FeCoSi2 [P21], (100) surface
functional: r2SCAN
remark: on (100), next to Co
r2SCAN activation energy for dissociation of adsorbed H2: 0.15 eV
DFT-r2SCAN energy of side-by-side H2 dissociation products: -0.60 eV
ETS for H2 dissociation in r2SCAN: -0.54 eV

RuLa5Te4(001) [I4/m, tetragonal]
functional: r2SCAN
remark: on (001), next to La
r2SCAN activation energy for dissociation of adsorbed H2: 0.21 eV
ETS for H2 dissociation in r2SCAN: -0.07 eV

Heusler GaTaCo2(110)
functional: r2SCAN
remark: on (110), next to Ta
r2SCAN activation energy for dissociation of adsorbed H2: 0.02 eV
ETS for H2 dissociation in r2SCAN: -0.43 eV

Sn3NiCa3(20-1) [C2/m, monoclinic]
functional: r2SCAN
remark: on (20−1), next to Ca and Ni
r2SCAN activation energy for dissociation of adsorbed H2: 0.22 eV
r2SCAN H2(g) dissociative chemisorption barrier: 0.13 eV
DFT-r2SCAN energy of side-by-side H2 dissociation products: -0.10 eV
ETS for H2 dissociation in r2SCAN: 0.13 eV

Ti3Ge(110) [I-4, tetragonal]
functional: r2SCAN
remark: on (110), next to Ti
r2SCAN activation energy for dissociation of adsorbed H2: 0.06 eV
DFT-r2SCAN energy of side-by-side H2 dissociation products: -1.71 eV
ETS for H2 dissociation in r2SCAN: -0.28 eV

TaSc4N5(010) [Immm, orthorhombic]
functional: r2SCAN
remark: on (010), next to N and Sc
r2SCAN activation energy for dissociation of adsorbed H2: 0.57 eV
r2SCAN H2(g) dissociative chemisorption barrier: 0.467 eV
DFT-r2SCAN energy of side-by-side H2 dissociation products: 0.29 eV
ETS for H2 dissociation in r2SCAN: 0.47 eV

SrAg2GeTe4 [I222], (010) surface
functional: r2SCAN
remark: on (010), next to Ag, Sr and Te
r2SCAN activation energy for dissociation of adsorbed H2: 1.51 eV
r2SCAN H2(g) dissociative chemisorption barrier: 1.45 eV
DFT-r2SCAN energy of side-by-side H2 dissociation products: 1.33 eV
ETS for H2 dissociation in r2SCAN: 1.45 eV

CdCu2GeTeSe3(010) [Cm, monoclinic]
functional: r2SCAN
remark: on (010), next to Cu
r2SCAN activation energy for dissociation of adsorbed H2: 0.71 eV
ETS for H2 dissociation in r2SCAN: 0.63 eV

Zr3TiO8 [I-42m], (001) surface
functional: r2SCAN
remark: on the second side of (001), next to O and Zr
r2SCAN activation energy for dissociation of adsorbed H2: 0.73 eV
r2SCAN H2(g) dissociative chemisorption barrier: 0.635 eV
ETS for H2 dissociation in r2SCAN: 0.63 eV

SnHgAg2Se3S(010) [Cm, monoclinic]
functional: r2SCAN
remark: on (010), next to Hg and Se
r2SCAN activation energy for dissociation of adsorbed H2: 0.98 eV
r2SCAN H2(g) dissociative chemisorption barrier: 0.927 eV
ETS for H2 dissociation in r2SCAN: 0.93 eV

ZrHf3N(001) [Cm, monoclinic]
functional: r2SCAN
remark: on the first side of (001), next to Zr
r2SCAN activation energy for dissociation of adsorbed H2: 0.13 eV
ETS for H2 dissociation in r2SCAN: -0.34 eV

InZnAsSe(11-20) [R3m, rhombohedral]
functional: r2SCAN
remark: on (11−20), next to As and In
r2SCAN activation energy for dissociation of adsorbed H2: 1.00 eV
r2SCAN H2(g) dissociative chemisorption barrier: 0.948 eV
DFT-r2SCAN energy of side-by-side H2 dissociation products: 0.02 eV
ETS for H2 dissociation in r2SCAN: 0.95 eV